Simulation summary

Mg/W co-doped rocksalt AlN with 25% Mg and 8.33% W on the cation sites (stress-free, one quasi-random Al32Mg12W4N48 cell) was studied in DFT-PBEsol (remark: the same calculation in r2SCAN+rVV10 missed its lab check), where its relative energy with respect to the wurtzite phase equals -3.1 meV per formula unit. Mn_Zn in IGZO (space group #160) (ordered model, charge +3, 2 unpaired electrons, no free-carrier scattering, 1e20 defects/cm³) was studied in PBEsol (partly with r2SCAN force constants) + T-matrix and Boltzmann transport (remark: the same calculation in r2SCAN missed its lab check on dopants that give free carriers; the defect's scattering is probably a little low; leaves out scattering by the defect's spin or reorientation; the real, disordered material conducts heat much less well), where its defect contribution to the mean phonon scattering rate at 0.5 THz equals 0.085 ns⁻¹, its defect contribution to the mean phonon scattering rate at 1 THz equals 2.1 ns⁻¹, its defect contribution to the mean phonon scattering rate at 1.5 THz equals 20 ns⁻¹, its defect contribution to the mean phonon scattering rate at 2 THz equals 140 ns⁻¹, its defect contribution to the mean phonon scattering rate at 3 THz equals 99 ns⁻¹ and its defect contribution to the mean phonon scattering rate at 4 THz equals 110 ns⁻¹. Within G0W0@ωB97X-D3(BJ)//ωB97X-D3(BJ), gaseous Rh(CO)(CNMe) (name: carbonyl(methyl isocyanide)rhodium) (remark: not checked against measurements) is found to have a binding energy of occupied level 7, counted from the highest, with levels of like energy grouped of 9.0 eV, a binding energy of occupied level 8, counted from the highest, with levels of like energy grouped of 13.1 eV, a binding energy of occupied level 9, counted from the highest, with levels of like energy grouped of 13.3 eV, a binding energy of occupied level 10, counted from the highest, with levels of like energy grouped of 15.2 eV, a binding energy of occupied level 11, counted from the highest, with levels of like energy grouped of 15.5 eV and a binding energy of occupied level 12, counted from the highest, with levels of like energy grouped of 17.0 eV. Within rev-vdW-DF2, adsorbed MoO2Br2 on Mo(321) with preadsorbed Si at 5.4 atoms/nm² (1.11 nm² cell) (remark: it may split as it lands) is found to have a net charge of the adsorbed species by Bader analysis of -2.55 e, a ΔWF on adsorption of 0.09 eV and a highest harmonic vibrational frequency of the adsorbate of 582 cm^-1.